{"compound": "Pt2Si", "space_group": "P63/mmc", "system": "at 16 GPa", "method": "DFT (PBEsol)", "cell parameter a [Å]": 4.100, "c lattice constant [Å]": 5.598, "mass density [g/cm^3]": 17.04, "mean nearest-neighbour distance [Å]": 2.495, "min. Pt–1NN distance [Å]": 2.367, "(V − V0)/V0 [%]": -6.984, "experimental value": "Pt2Si (I4/mmm) at ambient pressure: density = 16.268 g/cm³ (X-ray)"}
{"compound": "Ru₃Ga", "space_group": "Fm-3m", "method": "DFT (PBEsol)", "cell parameter a [Å]": 6.024, "mass density [g/cm^3]": 11.33, "mean nearest-neighbour distance [Å]": 2.609}
{"compound": "Co₂OS", "space_group": "P-4m2", "system": "treated as non-magnetic", "method": "DFT (PBE)", "cell parameter a [Å]": 2.932, "c lattice constant [Å]": 5.613, "mass density [g/cm^3]": 5.709, "mean nearest-neighbour distance [Å]": 1.981}
{"compound": "SnCdTe2", "space_group": "P-6m2", "system": "at 6 GPa", "method": "rev-vdW-DF2", "cell parameter a [Å]": 3.762, "c lattice constant [Å]": 18.49, "mass density [g/cm^3]": 7.129, "mean nearest-neighbour distance [Å]": 2.828, "min. Sn–1NN distance [Å]": 2.903, "d_max from Sn to its first coordination shell [Å]": 2.903}
{"compound": "Ni2GeSi", "space_group": "Pmn21", "system": "-1% biaxial strain in the (001) plane", "method": "DFT (PBEsol)", "cell parameter a [Å]": 3.338, "length of lattice vector b [Å]": 5.198, "c lattice constant [Å]": 5.697, "mass density [g/cm^3]": 7.327, "mean nearest-neighbour distance [Å]": 2.288, "min. Ge–1NN distance [Å]": 2.325}
{"compound": "Hf₃TiN₄", "space_group": "Pmm2", "system": "-1.5% [001] uniaxial strain", "method": "DFT (r2SCAN)", "cell parameter a [Å]": 3.106, "length of lattice vector b [Å]": 5.364, "c lattice constant [Å]": 5.268, "mass density [g/cm^3]": 12.10, "mean nearest-neighbour distance [Å]": 2.203, "min. Ti–1NN distance [Å]": 2.190}
{"compound": "Hf₂TiCrN₄", "space_group": "P2/m", "method": "DFT (PBE)", "cell parameter a [Å]": 5.255, "length of lattice vector b [Å]": 3.140, "c lattice constant [Å]": 5.398, "mass density [g/cm^3]": 10.19, "mean nearest-neighbour distance [Å]": 2.171, "β (conventional cell) [degrees]": 110.2}
{"compound": "Fe₂Co₇Ni", "space_group": "P3m1", "system": "(0001)-plane biaxial strain: +1.5%", "method": "DFT (PBE)", "cell parameter a [Å]": 2.529, "c lattice constant [Å]": 20.30, "mass density [g/cm^3]": 8.608, "mean nearest-neighbour distance [Å]": 2.474, "min. Ni–1NN distance [Å]": 2.489, "d_max from Ni to its first coordination shell [Å]": 2.529}
{"compound": "NbMo7N8", "space_group": "P3m1", "system": "-1% uniaxial strain along [0001]", "method": "DFT (PBE)", "cell parameter a [Å]": 5.782, "c lattice constant [Å]": 5.629, "mass density [g/cm^3]": 8.934, "mean nearest-neighbour distance [Å]": 2.159, "min. Mo–1NN distance [Å]": 2.152, "d_max from Mo to its first coordination shell [Å]": 2.213}
{"compound": "KBiHf₂Se₆", "space_group": "P4/mmm", "method": "DFT (PBE)", "cell parameter a [Å]": 5.279, "c lattice constant [Å]": 10.19, "mass density [g/cm^3]": 6.310, "mean nearest-neighbour distance [Å]": 2.788}
{"compound": "CaMnO₃", "space_group": "Pm-3m", "system": "5 GPa", "method": "DFT (r2SCAN)", "cell parameter a [Å]": 3.699, "mass density [g/cm^3]": 4.694, "mean nearest-neighbour distance [Å]": 2.002, "min. Mn–1NN distance [Å]": 1.849, "d_max from Mn to its first coordination shell [Å]": 1.849, "(V − V0)/V0 [%]": -2.304}
{"compound": "BPO₄", "space_group": "P3₁21", "system": "15 GPa", "method": "DFT (PBEsol)", "cell parameter a [Å]": 4.259, "c lattice constant [Å]": 9.695, "mass density [g/cm^3]": 3.459, "mean nearest-neighbour distance [Å]": 1.458, "mean distance between the boron site and the 4 closest atoms [Å]": 1.447, "experimental value": "BPO4 (quartz type, P3121) at ambient pressure: a = 4.47, c = 9.926 Å (single crystal, rotating crystal and Weissenberg), density = 3.069 g/cm³ (X-ray density)"}